{"compound": "tetragonal Ba₄ScCrRu₂O₁₂", "space_group": "P4/mmm, no. 123", "method": "r2SCAN", "magnetic moment [Bohr magnetons per atom]": 0.15}